{"formula": "DyCuSi", "sg": "P6_3/mmc, no. 194", "xc": "HSE06", "calculated electronic band gap [eV]": 0.0}
{"formula": "Mg5Rh6Cu", "sg": "Immm, no. 71", "xc": "WC", "calculated electronic band gap [eV]": 0.0}
{"formula": "K2SCl4Br2", "sg": "I4/m, no. 87", "case": "(101) face, 5.7 Å thick film", "xc": "PBEsol", "calculated electronic band gap [eV]": 2.2}
{"formula": "YbPd2Si", "case": "(010) slab, thickness ≈ 10 Å", "xc": "GAM", "remark": "4f levels left out", "calculated electronic band gap [eV]": 0.0}